Calculated properties

B2GP-PLYP-D3(BJ)//ωB97X-D3(BJ) gives the gas-phase dissociative electron attachment e⁻ + Nb(NMe2) → Nb⁻ + NMe2 (remark: not checked against measurements; an atom's spin-orbit lowering may be too small) a reaction threshold energy from thermochemistry at 0 K of 2.90 eV.
B2GP-PLYP-D3(BJ)//ωB97X-D3(BJ) predicts that the gas-phase dissociative ionization e⁻ + La(NH2)2 → La(NH2) + NH2⁺ + 2 e⁻ (remark: not checked against measurements) has a reaction threshold energy from thermochemistry at 0 K of 14.90 eV.
B2GP-PLYP-D3(BJ)//ωB97X-D3(BJ) gives O⁻ production by DEA to gas-phase MoOF4 with MoF4 as the neutral fragment (remark: not checked against measurements) a reaction threshold energy from thermochemistry at 0 K of 4.75 eV.
CCSD(T)//ωB97X-D3(BJ) gives the reaction MoHCl3(g) + e⁻ → MoCl3⁺(g) + H(g) + 2e⁻ (remark: not checked against measurements) a reaction threshold energy from thermochemistry at 0 K of 11.38 eV.
r2SCAN-D4//ωB97X-D3(BJ) gives the gas-phase ion-pair formation e⁻ + Si(NCO)2 → Si(NCO)⁺ + NCO⁻ + e⁻ (remark: not checked against measurements) a reaction threshold energy from thermochemistry at 0 K of 8.36 eV.
ωB97M-V//ωB97X-D3(BJ) gives the gas-phase dissociative electron attachment e⁻ + InMe2(GeH3) → InMe2⁻ + GeH3 (remark: not checked against measurements) a reaction threshold energy from thermochemistry at 0 K of 1.38 eV.
B2GP-PLYP-D3(BJ)//ωB97X-D3(BJ) predicts that the gas-phase dissociative electron attachment e⁻ + Zn(CH2tBu)Cl → Zn(CH2tBu) + Cl⁻ (remark: not checked against measurements) has a reaction threshold energy from thermochemistry at 0 K of 1.10 eV.
r2SCAN-D4//ωB97X-D3(BJ) predicts that H atom elimination upon electron attachment to isolated AlH(NH3) yielding Al(NH3)⁻ as fragments held weakly together (remark: not checked against measurements) has a reaction threshold energy from thermochemistry at 0 K of 2.70 eV.